We ran r²SCAN on FeCuZn4 in C2/m and found that its plasma energy ħω_p is 5.01 eV, its vF,rms is 6.18 ×10⁵ m/s, its interconnect figure of merit ρλ is 13.6 ×10⁻¹⁶ Ω m², its ωp,min is 4.36 eV, its largest principal value of ωp is 5.90 eV and its best-axis ρλ is 11.2 ×10⁻¹⁶ Ω m².
We ran r²SCAN on ordered Ba0.5Sr0.5NbO3 in P4/mmm and found that its plasma energy ħω_p is 4.73 eV, its vF,rms is 6.91 ×10⁵ m/s, its interconnect figure of merit ρλ is 15.2 ×10⁻¹⁶ Ω m², its ωp,min is 4.73 eV, its largest principal value of ωp is 4.75 eV and its best-axis ρλ is 15.0 ×10⁻¹⁶ Ω m².
We ran r²SCAN on Cs7Au4F in C2/m and found that its plasma energy ħω_p is 1.32 eV, its vF,rms is 2.44 ×10⁵ m/s, its interconnect figure of merit ρλ is 74.2 ×10⁻¹⁶ Ω m², its ωp,min is 1.19 eV, its largest principal value of ωp is 1.46 eV and its best-axis ρλ is 61.2 ×10⁻¹⁶ Ω m².
When MnSe2 in R-3m is calculated with r2SCAN+rVV10, the plasma energy ħω_p is 1.96 eV, the vF,rms is 3.56 ×10⁵ m/s, the interconnect figure of merit ρλ is 48.0 ×10⁻¹⁶ Ω m², the ωp,min is 1.71 eV, the largest principal value of ωp is 2.07 eV and the best-axis ρλ is 43.2 ×10⁻¹⁶ Ω m².
We ran r2SCAN+U+rVV10 on CuMn2O6 in P-31m and found that its plasma energy ħω_p is 2.31 eV, its vF,rms is 3.25 ×10⁵ m/s, its interconnect figure of merit ρλ is 31.2 ×10⁻¹⁶ Ω m², its ωp,min is 1.78 eV, its largest principal value of ωp is 2.53 eV and its best-axis ρλ is 26.7 ×10⁻¹⁶ Ω m².
When TiTa2Nb in Fm-3m is calculated with r²SCAN, the plasma energy ħω_p is 7.02 eV, the vF,rms is 4.90 ×10⁵ m/s, the interconnect figure of merit ρλ is 5.22 ×10⁻¹⁶ Ω m² and the transport spin polarisation is 15 %.
We ran r2SCAN+rVV10 on Cs2U2TiS6 in C2/m and found that its plasma energy ħω_p is 0.97 eV, its vF,rms is 2.00 ×10⁵ m/s, its interconnect figure of merit ρλ is 112 ×10⁻¹⁶ Ω m², its ωp,min is 0.09 eV, its largest principal value of ωp is 1.48 eV and its best-axis ρλ is 49.8 ×10⁻¹⁶ Ω m².
When La2Ag3Zn4In in P-4m2 is calculated with r²SCAN, the plasma energy ħω_p is 4.30 eV, the vF,rms is 4.52 ×10⁵ m/s, the interconnect figure of merit ρλ is 13.0 ×10⁻¹⁶ Ω m², the ωp,min is 2.96 eV, the largest principal value of ωp is 4.83 eV and the best-axis ρλ is 10.2 ×10⁻¹⁶ Ω m².
We ran r²SCAN on ZrCuGe in Pnma and found that its plasma energy ħω_p is 3.14 eV, its vF,rms is 3.89 ×10⁵ m/s, its interconnect figure of merit ρλ is 20.1 ×10⁻¹⁶ Ω m², its ωp,min is 2.70 eV, its largest principal value of ωp is 3.77 eV and its best-axis ρλ is 14.2 ×10⁻¹⁶ Ω m².
We ran r²SCAN on Ti3CoPt2 in P4/mmm and found that its plasma energy ħω_p is 3.49 eV, its vF,rms is 2.83 ×10⁵ m/s, its interconnect figure of merit ρλ is 12.9 ×10⁻¹⁶ Ω m², its ωp,min is 2.13 eV, its largest principal value of ωp is 4.00 eV and its best-axis ρλ is 9.90 ×10⁻¹⁶ Ω m².
When Ba2Pt2Cu in Immm is calculated with r²SCAN, the plasma energy ħω_p is 3.60 eV, the vF,rms is 6.21 ×10⁵ m/s, the interconnect figure of merit ρλ is 25.4 ×10⁻¹⁶ Ω m², the ωp,min is 2.18 eV, the largest principal value of ωp is 4.55 eV and the best-axis ρλ is 19.5 ×10⁻¹⁶ Ω m².
We ran r²SCAN on Sm3Co2Ge4 in C2/m and found that its plasma energy ħω_p is 2.11 eV, its vF,rms is 2.70 ×10⁵ m/s, its interconnect figure of merit ρλ is 32.4 ×10⁻¹⁶ Ω m², its ωp,min is 1.59 eV, its largest principal value of ωp is 2.47 eV and its best-axis ρλ is 24.4 ×10⁻¹⁶ Ω m².